Simulation summary

Task: estimate the HSE06 result for a P dopant on a N site ($\mathrm{P_{N}}$) in wurtzite GaN (remark: this charge state isn't settled).
Answer: nearest-neighbour P–Ga distance, charge state +1 2.21 Å, off-centre displacement of the P atom at charge +1 0.07 Å, nearest-neighbour P–Ga distance, charge state 0 2.20 Å and off-centre displacement of the P atom at charge 0 0.04 Å